{"compound": "CaYPt₂P₂", "space_group": "#187", "method": "r²SCAN+rVV10, from the optical spectrum", "plasma frequency of the Drude term [eV]": 4.48}
{"compound": "Cs₃PtAu₂", "space_group": "#194", "method": "r²SCAN+rVV10, from the optical spectrum", "plasma frequency of the Drude term [eV]": 3.32}
{"compound": "Rb₄HgC₁₆", "space_group": "#164", "method": "r²SCAN, from the optical spectrum", "plasma frequency of the Drude term [eV]": 2.48}
{"compound": "Zr₅CdP₄", "space_group": "#164", "method": "r²SCAN, from the optical spectrum", "plasma frequency of the Drude term [eV]": 2.24}
{"compound": "BiSn₂Te₂", "space_group": "#166", "method": "r²SCAN, from the optical spectrum", "plasma frequency of the Drude term [eV]": 6.63}
{"compound": "Zr₂Pd", "space_group": "#140", "system": "wavelength: 633, thickness: 10", "method": "PBEsol, from the optical spectrum", "plasma frequency of the Drude term [eV]": 3.25}
{"compound": "O3-NaTiO₂", "method": "r²SCAN, from the optical spectrum", "plasma frequency of the Drude term [eV]": 2.38}
{"compound": "NaBa3Bi4O12", "space_group": "Im-3m", "method": "r²SCAN, from the optical spectrum", "plasma frequency of the Drude term [eV]": 3.94}
{"compound": "Pd2Cu2Zn3Sn", "space_group": "Fmmm", "system": "wavelength: 800, thickness: 10", "method": "PBEsol, from the optical spectrum", "plasma frequency of the Drude term [eV]": 7.25}
{"compound": "NbSe₄", "space_group": "#49", "method": "r²SCAN, from the optical spectrum", "plasma frequency of the Drude term [eV]": 2.14}
{"compound": "Hf₃N₂Cl₂", "space_group": "#160", "method": "r²SCAN+rVV10, from the optical spectrum", "plasma frequency of the Drude term [eV]": 2.80}
{"compound": "Na₅Li₂Hg", "space_group": "#129", "method": "r²SCAN, from the optical spectrum", "plasma frequency of the Drude term [eV]": 5.25}
{"compound": "NaCu₃S₈", "space_group": "#148", "method": "r²SCAN, from the optical spectrum", "plasma frequency of the Drude term [eV]": 3.07}
{"compound": "KHfSe₂", "space_group": "#166", "system": "wavelength: 633, thickness: 10", "method": "r²SCAN, from the optical spectrum", "plasma frequency of the Drude term [eV]": 3.71}
{"compound": "Y₂ThSbO₄", "space_group": "#123", "method": "r²SCAN+rVV10, from the optical spectrum", "plasma frequency of the Drude term [eV]": 3.93}
{"compound": "BaOs₂B₂", "space_group": "#139", "system": "wavelength: 633, thickness: 10", "method": "PBEsol, from the optical spectrum", "plasma frequency of the Drude term [eV]": 3.57}
{"compound": "Li₁₅Cu₈Si₈", "space_group": "#166", "method": "r²SCAN, from the optical spectrum", "plasma frequency of the Drude term [eV]": 5.59}
{"compound": "TiOI", "space_group": "#59", "method": "r²SCAN, from the optical spectrum", "plasma frequency of the Drude term [eV]": 2.53}
{"compound": "Mg₂PdIn₂", "space_group": "#123", "method": "r²SCAN+rVV10, from the optical spectrum", "plasma frequency of the Drude term [eV]": 6.53}
{"compound": "LiNiSn", "space_group": "#166", "system": "wavelength: 633, thickness: 10", "method": "PBEsol, from the optical spectrum", "plasma frequency of the Drude term [eV]": 4.83}
{"compound": "MnIrGa", "space_group": "#119", "method": "r²SCAN, from the optical spectrum", "plasma frequency of the Drude term [eV]": 2.69}
{"compound": "Y2TcRu2Al", "space_group": "C2/m", "system": "wavelength: 450, thickness: 10", "method": "PBEsol, from the optical spectrum", "plasma frequency of the Drude term [eV]": 4.31}
{"compound": "Li₄Sr₃Mg₁₃P₄", "space_group": "#129", "method": "r²SCAN, from the optical spectrum", "plasma frequency of the Drude term [eV]": 4.19}
{"compound": "Li₂PtGa₂", "space_group": "#166", "method": "r²SCAN, from the optical spectrum", "plasma frequency of the Drude term [eV]": 7.10}